Calculated properties

According to r2SCAN meta-GGA, a neutral vacancy on the scandium sublattice (V_Sc) (4-fold site) in Sc₂InN (space group No. 63) (32-atom supercell, elemental reference states) has a formation energy of 3.14 eV. At the r²SCAN+rVV10 level, a neutral Al interstitial in TlMnAlF6 (space group P312) (27-atom cell, from the pure elements) (remark: doubtful: it includes the strain energy of another functional's geometry) shows a formation energy of 1.93 eV. At the r2SCAN meta-GGA level, a neutral vacancy on the bromine sublattice (V_Br) in RbScHgBr₆ (space group No. 149) (27-atom supercell, elemental reference states) shows a formation energy of 2.28 eV. At the r2SCAN meta-GGA level, a neutral vacancy on the sulfur sublattice (V_S) (next to 6 Y) in Y₄ScS₅ (space group No. 139) (50-atom supercell, elemental reference states) shows a formation energy of 4.45 eV. At the HSE06 hybrid DFT level, a neutral antimony antisite on the phosphorus site (Sb_P) in Al₃P₂Sb (space group No. 44) (54-atom supercell, elemental reference states) (remark: doubtful: it includes the strain energy of another functional's geometry) shows a formation energy of 1.16 eV. According to optB88-vdW, a neutral indium antisite on the gallium site (In_Ga) (site 5 of 5) in ordered In₀.₃₇₅Ga₀.₆₂₅P (space group No. 8) (48-atom supercell, elemental reference states) (remark: doubtful: it includes the strain energy of another functional's geometry) has a formation energy of 0.58 eV. At the AM05 level, a neutral platinum antisite on the antimony site (Pt_Sb) (next to 2 Ni, 1 Pt and 1 Sb) in PtNiSb₄ (space group No. 10) (24-atom supercell, elemental reference states) (remark: doubtful: it includes the strain energy of another functional's geometry) shows a formation energy of 1.49 eV. At the r²SCAN+D3(BJ)-ATM level, a neutral calcium antisite on the bismuth site (Ca_Bi) in BaCaBiBr (space group No. 166) (32-atom supercell, elemental reference states) shows a formation energy of 5.51 eV. According to GGA-PBEsol, a neutral cobalt antisite on the platinum site (Co_Pt) in Co₂Pt (space group No. 62) (24-site supercell, μ_Co at the Co-rich limit) has a formation energy of 0.18 eV. At the r2SCAN meta-GGA level, a neutral vacancy on the scandium sublattice (V_Sc) in YScAgIn (space group No. 216) (32-atom supercell, elemental reference states) shows a formation energy of 1.84 eV. According to PET-OMat-S (machine-learned potential), a neutral vacancy on the scandium sublattice (V_Sc) in Sc₃Ir₂CoSn₃ (space group No. 189) (27-atom supercell, elemental reference states) has a formation energy of 3.35 eV. At the GGA-PBEsol level, a neutral vacancy on the aluminum sublattice (V_Al) (next to 1 As and 3 Sb) in In₄Al₃As₄Sb₃ (space group No. 160) (42-atom supercell, elemental reference states) (remark: doubtful: it relaxed to a cell whose proportions differ from the given one's by over 8%) shows a formation energy of 2.40 eV. At the MACE-MPA-0 (machine-learned potential) level, a neutral strontium antisite on the lanthanum site (Sr_La) (site 2 of 4) in Sr₃La₄O₉ (space group No. 146) (32-atom supercell, elemental reference states) shows a formation energy of 2.53 eV. According to GGA-PBEsol, a neutral selenium antisite on the bismuth site (Se_Bi) (site 2 of 2) in Bi₂Se₃ (space group No. 11) (40-site supercell, μ_Se at the Se-rich limit) has a formation energy of 1.02 eV. At the r2SCAN meta-GGA level, a neutral C vacancy (site 5 of 6) in Nb2WSi3C6 (space group P3m1) (48-atom cell, from the pure elements) shows a formation energy of 1.01 eV. According to HSE06 hybrid DFT, neutral hydrogen at an interstitial site (Hᵢ) in MgAgF₄ (space group No. 14) (24-atom supercell, elemental reference states) (remark: doubtful: it includes the strain energy of another functional's geometry) has a formation energy of -2.12 eV.